DFT results

Task: estimate the HSE06 ΔSCF on r2SCAN+rVV10 geometries result for a surface Hf atom (bonded to 6 O, and to N of the adsorbate; 1.9 Å below the adsorbate-free surface's top heavy atom) beside intact adsorbed Hf(NMe2)4 on hydroxylated monoclinic HfO2(-111), with 2.3 terminal OH, 2.3 bridging OH and 2.3 H2O per nm² (coverage 0.76 per nm²) (remark: its lab check passed, but had no case like this; at best metastable, as a reacted form is lower; a bond of the surface opens; less sure for a transition metal in a compound).
Answer: E_B(Hf 4f7/2) − E_B(substrate Hf 4f7/2) 0.11 eV